First-principles data

Formula  System  Functional  Remark  Result
the aqueous cleavage of the Si-O bond of Si(OSiH3)2(CH3)-OSiH3 (a cluster model of a low-k organosilicate) by water (helped by NH4⁺)  3 further explicit waters, etchant at 1 mol/L, associative path  LC-ωPBE-D3(BJ)/SMD//B3LYP-D4  this method missed its lab check  Gibbs energy barrier at 25 °C (largest rise from the reactants or any minimum reached first) 115.8 kJ/mol; log10 of the Eyring rate per bond in s⁻¹ (25 °C, 1 mol/L of etchant) -7.5
aqueous oxidation of the Si-Si bond of SiH(GeH3)(SiH3)-SiH3 (a cluster model of SiGe) by HO2⁻  with 3 more explicit water molecules and 1 mol dm⁻³ etchant, oxidation in more than one step, not the most favourable route found  LC-ωPBE-D3(BJ)/SMD//B3LYP-D4  this method missed its lab check  Gibbs energy barrier at 25 °C (largest rise from the reactants or any minimum reached first) 88.9 kJ/mol
breaking of the Si-C bond in a cluster model of SiC or SiCO, Si(OH)3-CH(SiH3)2, by H2O in the aqueous phase  alternative direct route with no adduct rather than the lowest route found, in neat water with 3 additional explicit waters  PBE0-D3(BJ)/SMD//B3LYP-D4  this method missed its lab check  Gibbs energy barrier at 25 °C (largest rise from the reactants or any minimum reached first) 146.3 kJ/mol
hydrolysis of the Ga–P bond in the GaP cluster model Ga(OH)2(H2O)-PH2 by H2O in aqueous solution  hydrolysis in pure water, 6 additional explicit water molecules  LC-ωPBE-D3(BJ)/SMD//B3LYP-D4  this method missed its lab check; the metal has fewer neighbors than in many solids, so may react far more easily than its film; the metal may hold too few waters; ωB97M-V's barriers on metals are below measured ones  Gibbs energy barrier at 25 °C (largest rise from the reactants or any minimum reached first) 51.2 kJ/mol; log10 of the Eyring rate per bond in s⁻¹ (25 °C, in pure water) 3.8
aqueous oxidation of the Si-As bond of Si(OH)3-AsH2 (a cluster model of arsenic-doped silicon) by HO2⁻  stepwise oxidative pathway, 1 M etchant, 3 added explicit waters  ωB97M-V/SMD//B3LYP-D4  this method missed its lab check  Gibbs energy barrier at 25 °C (largest rise from the reactants or any minimum reached first) 40.5 kJ/mol; log10 of the Eyring rate per bond in s⁻¹ (25 °C, 1 mol/L of etchant) 5.7; log10 of the second-order Eyring rate constant per bond in L mol⁻¹ s⁻¹ (25 °C, dilute limit) 8.5
the aqueous oxidation of the Si-Si bond of SiH(OH)2-SiH3 (a cluster model of silicon) by peracetic acid  3 further explicit waters, etchant at 1 mol/L, multistep oxidation  ωB97M-V/SMD//B3LYP-D4  this method missed its lab check  Gibbs energy barrier at 25 °C (largest rise from the reactants or any minimum reached first) 71.9 kJ/mol; log10 of the Eyring rate per bond in s⁻¹ (25 °C, 1 mol/L of etchant) 0.2; log10 of the second-order Eyring rate constant per bond in L mol⁻¹ s⁻¹ (25 °C, dilute limit) 0.2
oxidation of the In–N bond in the InN cluster model InCl2(H2O)-NH2 by H2O2 in aqueous solution  stepwise oxidative pathway, 1 M etchant, 3 added explicit waters  PBE0-D3(BJ)/SMD//B3LYP-D4  this method missed its lab check; the metal has fewer neighbors than in many solids, so may react far more easily than its film; the metal may hold too few waters; ωB97M-V's barriers on metals are below measured ones  Gibbs energy barrier at 25 °C (largest rise from the reactants or any minimum reached first) 133.8 kJ/mol; log10 of the Eyring rate per bond in s⁻¹ (25 °C, 1 mol/L of etchant) -10.6
Si–Ge bond cleavage in SiH2F-GeH3 (a cluster model of SiGe) by OH⁻ in aqueous solution  with 3 extra explicit water molecules and 1 M etchant, via an associative route  ωB97M-V/SMD//B3LYP-D4  this method missed its lab check; rough, as its top isn't a saddle; ωB97M-V's barriers for Ge and SiGe are far above those from measured etch rates  Gibbs energy barrier at 25 °C (largest rise from the reactants or any minimum reached first) 34.7 kJ/mol; log10 of the Eyring rate per bond in s⁻¹ (25 °C, 1 mol/L of etchant) 6.7
the aqueous cleavage of the Si-N bond of Si(NHSiH3)2(OH)-NHSiH3 (a cluster model of silicon nitride) by HF with H3PO4  3 further explicit waters, etchant at 1 mol/L, its parts already together, associative path  r²SCAN-D4/SMD//B3LYP-D4  this method missed its lab check; another path, with a much lower barrier, may be taken instead; ωB97M-V's Si-N barriers are far below those from measured etch rates  Gibbs energy barrier at 25 °C (largest rise from the reactants or any minimum reached first, even off the path) 83.8 kJ/mol; log10 of the Eyring rate per bond in s⁻¹ (25 °C, 1 mol/L of preassociated etchant) -1.9
wet-etch step in which aqueous HF breaks the Si-O bond of the arsenic-doped oxide model SiF3-OAs(OH)2  with 3 extra explicit water molecules and 1 M etchant, via an associative route  ωB97M-V/SMD//B3LYP-D4  this method missed its lab check  Gibbs energy barrier at 25 °C (largest rise from the reactants or any minimum reached first) 43.1 kJ/mol; log10 of the Eyring rate per bond in s⁻¹ (25 °C, 1 mol/L of etchant) 5.2; log10 of the second-order Eyring rate constant per bond in L mol⁻¹ s⁻¹ (25 °C, dilute limit) 5.2
the aqueous cleavage of the Si-O bond of Si(CH=CH2)(OH)2-OSiH3 (a cluster model of a low-k film or a silane's monolayer) by F⁻  3 further explicit waters, etchant at 1 mol/L, associative path  ωB97M-V/SMD//B3LYP-D4  this method missed its lab check  Gibbs energy barrier at 25 °C (largest rise from the reactants or any minimum reached first) 59.9 kJ/mol; log10 of the Eyring rate per bond in s⁻¹ (25 °C, 1 mol/L of etchant) 2.3; log10 of the second-order Eyring rate constant per bond in L mol⁻¹ s⁻¹ (25 °C, dilute limit) 2.3
Si–N bond-breaking reaction between HF2⁻ and a cluster mimicking silicon nitride (Si(NH2)3-NHSiH3) under aqueous conditions  with 3 extra explicit water molecules and 1 M etchant, via an associative route  r²SCAN-D4/SMD//B3LYP-D4  this method missed its lab check; probably overstates the barrier, as another protonated group would leave first; ωB97M-V's Si-N barriers are far below those from measured etch rates  Gibbs energy barrier at 25 °C (largest rise from the reactants or any minimum reached first) 57.1 kJ/mol; log10 of the Eyring rate per bond in s⁻¹ (25 °C, 1 mol/L of etchant) 2.8
Si–Si bond cleavage in Si(GeH3)2(OH)-SiH3 (SiGe cluster model) by H2O in aqueous solution  pure water, 3 explicit water molecules added, direct reaction, no adduct formed  PBE0-D3(BJ)/SMD//B3LYP-D4  this method missed its lab check  Gibbs energy barrier at 25 °C (largest rise from the reactants or any minimum reached first) 104.7 kJ/mol; log10 of the Eyring rate per bond in s⁻¹ (25 °C, in pure water) -5.6
the aqueous cleavage of the Si-N bond of Si(NHSiH3)2F-NHSiH3 (a cluster model of silicon nitride) by HF with HCl  3 further explicit waters, etchant at 1 mol/L, its parts already together, an alternative to the lowest path found, associative path  ωB97M-V/C-PCM//B3LYP-D4  this method missed its lab check; ωB97M-V's Si-N barriers are far below those from measured etch rates  Gibbs energy barrier at 25 °C (largest rise from the reactants or any minimum reached first) 42.7 kJ/mol
the aqueous cleavage of the Si-Cl bond of Si(OSiH3)(OH)2-Cl (a cluster model of SiO2 with leftover Cl) by F⁻  3 further explicit waters, etchant at 1 mol/L, associative path  DLPNO-CCSD(T)/CBS//B3LYP-D4 plus ωB97M-V/SMD solvation  this method missed its lab check  Gibbs energy barrier at 25 °C (largest rise from the reactants or any minimum reached first) 31.1 kJ/mol; log10 of the Eyring rate per bond in s⁻¹ (25 °C, 1 mol/L of etchant) 7.3
the aqueous cleavage of the Si-N bond of Si(NH2)3-NHCH3 (a cluster model of SiCN) by OH⁻  3 further explicit waters, etchant at 1 mol/L, associative path  ωB97M-V/C-PCM//B3LYP-D4  this method missed its lab check; ωB97M-V's Si-N barriers are far below those from measured etch rates  Gibbs energy barrier at 25 °C (largest rise from the reactants or any minimum reached first) 80.9 kJ/mol; log10 of the Eyring rate per bond in s⁻¹ (25 °C, 1 mol/L of etchant) -1.4